formula	symmetry	method	result
BaCu₄Se₄	I4/m, #87	r2SCAN	theoretical density 6.02 g/cm³
NaDyPd6O8	Pm-3	r2SCAN	intensity reflection coefficient at 450 nm 34 %; intensity reflection coefficient at 550 nm 30 %; intensity reflection coefficient at 633 nm 46 %; intensity reflection coefficient at 650 nm 46 %
Ca₂YMgO	P4/mmm, #123	r2SCAN	ΔEf -1.24 eV atom⁻¹
Cs₂KAsO₄	P2₁/m, #11	r2SCAN	E(VB) − E(VB−1) 0.00 eV
Hf₆NiAl₂	P6̄2m, #189	r2SCAN	Im ε_inter at ħω = 3 eV 12; Im ε_inter at ħω = 5 eV 8.9
MgCuAs	Pnma, #62	r2SCAN	me* 0.25 mₑ
La₃Ni₂RhPt₆	R3̄m, #166	r2SCAN	Bader volume averaged over La sites 19.7 Å^3; Bader volume averaged over Ni sites 12.0 Å^3; Bader volume averaged over Rh sites 18.0 Å^3; Bader volume averaged over Pt sites 19.7 Å^3
DyMn₆Sn₆	P6/mmm, #191	r2SCAN	net magnetic moment excluding 4f moments 0.00 μB per formula unit